| crystal | space group | system | theory | result |
|---|---|---|---|---|
| HgMnZn3Zr | #160 | +2.4% uniaxial strain along [0001], other dimensions held | HSE06 hybrid DFT | density of states within about 0.2 eV of the Fermi level 0.624 states/eV per atom; spin polarisation near the Fermi level -29.01 %; largest spin moment on one atom 4.180 μB |
| IrO4W | #65 | -1% biaxial strain in the (100) plane | DFT-LDA | density of states within about 0.2 eV of the Fermi level 0.255 states/eV per atom; energy relative to the unstrained cell 4.645 meV/atom; mean in-plane stress, positive in tension -7.289 GPa |
| BiSbW | #139 | +1.6% uniaxial strain along [001], other dimensions held | r2SCAN+rVV10 | density of states within about 0.2 eV of the Fermi level 0.396 states/eV per atom; energy relative to the unstrained cell 0.953 meV/atom; uniaxial stress, positive in tension 0.916 GPa |
| Mg6Mo | #225 | - | revTPSS | density of states within about 0.2 eV of the Fermi level 0.927 states/eV per atom |
| Co3MoRu3Ta | #115 | - | r2SCAN+rVV10 | density of states within about 0.2 eV of the Fermi level 0.844 states/eV per atom |
| Co7Ta2 | #12 | - | DFT-LDA | density of states within about 0.2 eV of the Fermi level 1.453 states/eV per atom; spin polarisation near the Fermi level -48.50 %; largest spin moment on one atom 0.938 μB |
| WTa2Si2C5 | R3m | - | r2SCAN meta-GGA | density of states within about 0.2 eV of the Fermi level 0.362 states/eV per atom |
| Ge2Pd3Si2Zr | #6 | - | DFT-LDA | density of states within about 0.2 eV of the Fermi level 0.370 states/eV per atom |
| CoGa4RuSc3 | #174 | -2.4% biaxial strain in the (0001) plane | r2SCAN meta-GGA | density of states within about 0.2 eV of the Fermi level 0.543 states/eV per atom; energy relative to the unstrained cell 11.35 meV/atom; mean in-plane stress, positive in tension -4.418 GPa |
| Te4Zr5 | #87 | -4.5% biaxial strain in the (001) plane, other dimensions held | optB86b-vdW | density of states within about 0.2 eV of the Fermi level 0.570 states/eV per atom |
| BaLa4Y4 | #139 | on the lattice of BaEu4Y4 | HSE06 hybrid DFT | density of states within about 0.2 eV of the Fermi level 1.495 states/eV per atom |
| KTmO2 | R-3m | - | r2SCAN meta-GGA | density of states within about 0.2 eV of the Fermi level 1.379 states/eV per atom; mean Fermi velocity 0.136 10⁵ m/s; spin polarisation near the Fermi level -100 %; largest spin moment on one atom 1.876 μB |